{"compound": "Sn₄Si₂Ge₅N", "space_group": "Cm", "system": "two solute atoms near each other", "method": "PET-MAD-S 1.6 (machine-learned potential)", "remark": "doubtful: the cells may differ in a second way, such as a distortion that only some of them made, so their differences needn't come from the stated change", "pair binding energy (negative = bound) [eV]": -1.307}
{"compound": "ordered Cu₂ZnSiTe₀.₅Se₃.₅", "space_group": "P1", "system": "far configuration", "method": "vdW-DF2", "remark": "doubtful: it includes the strain energy of another functional's geometry", "pair binding energy (negative = bound) [eV]": -0.047}
{"compound": "Sc₉SbGe₆", "space_group": "P1", "system": "middle pair", "method": "HSE12", "remark": "doubtful: it includes the strain energy of another functional's geometry", "pair binding energy (negative = bound) [eV]": -0.824}
{"compound": "GaPb₅STe₅", "space_group": "P1", "system": "far configuration", "method": "PET-MAD-S 1.6 (machine-learned potential)", "remark": "doubtful: the cell, or its vacuum, may be too small for this result", "pair binding energy (negative = bound) [eV]": 0.063}
{"compound": "Hf₉Zr₃N₅F", "space_group": "Cm", "system": "middle pair", "method": "DFT (r2SCAN)", "remark": "doubtful: the reference from which the result counts may be unsound", "pair binding energy (negative = bound) [eV]": 0.040}
{"compound": "HfZr7S4", "space_group": "C2/m", "system": "close pair", "method": "r2SCAN-L", "remark": "doubtful: it includes the strain energy of another functional's geometry", "pair binding energy (negative = bound) [eV]": 0.006}
{"compound": "Zr₉Mo₃PdRh₅", "space_group": "P3̄1m", "system": "two solute atoms near each other", "method": "PET-OMat-S (machine-learned potential)", "pair binding energy (negative = bound) [eV]": 0.001}
{"compound": "Ti7FeIn4N4", "space_group": "C2/m", "system": "close pair", "method": "DFT (r2SCAN)", "remark": "doubtful", "pair binding energy (negative = bound) [eV]": 0.123}
{"compound": "In₈PoS₇Se₄", "space_group": "P1", "system": "middle pair", "method": "PET-MAD-S 1.6 (machine-learned potential)", "pair binding energy (negative = bound) [eV]": -0.003}
{"compound": "Ta₄SbS₇", "space_group": "C2/m", "system": "two solute atoms near each other", "method": "HSE03+SOC", "remark": "doubtful: it includes the strain energy of another functional's geometry", "pair binding energy (negative = bound) [eV]": -0.709}
{"compound": "Co6Al5CdSi3", "space_group": "P31m", "system": "far pair", "method": "HSE12s", "remark": "doubtful: it includes the strain energy of another functional's geometry", "pair binding energy (negative = bound) [eV]": -0.206}
{"compound": "SnBGe₁₀", "space_group": "P1", "system": "two solute atoms near each other", "method": "GFN1-xTB (tight binding)", "pair binding energy (negative = bound) [eV]": -0.253}
{"compound": "Mg5NiRh5P", "space_group": "P1", "system": "far pair", "method": "r2SCAN+rVV10", "remark": "doubtful: the reference from which the result counts may be unsound", "pair binding energy (negative = bound) [eV]": 0.101}
{"compound": "ordered Li₂MnBr₃.₅Cl₀.₅", "space_group": "P1", "system": "two solute atoms near each other", "method": "HSEsol", "remark": "doubtful: it includes the strain energy of another functional's geometry", "pair binding energy (negative = bound) [eV]": -0.003}
{"compound": "Sr₅LuO₁₂", "space_group": "Cm", "system": "two solute atoms near each other", "method": "rMS-RPBEl", "remark": "doubtful: it includes the strain energy of another functional's geometry", "pair binding energy (negative = bound) [eV]": -0.213}
{"compound": "Ta₂NbW₅Ge₂Si₁₄", "space_group": "Amm2", "system": "two solute atoms near each other", "method": "hybrid DFT (HSE06)", "remark": "doubtful: it includes the strain energy of another functional's geometry", "pair binding energy (negative = bound) [eV]": 0.031}